First-principles data

When Pd3IrAs8 in R-3 is calculated with r2SCAN, the bulk elastic modulus is 132 GPa.
We ran r2SCAN on Mg3CaGeN4 in Cm and found that its bulk elastic modulus is 120 GPa.
When Tb3Mn2C6 in P63/m is calculated with r2SCAN, the bulk elastic modulus is 142 GPa.
When IrSrF6 in P-1 is calculated with r2SCAN, the bulk elastic modulus is 52 GPa.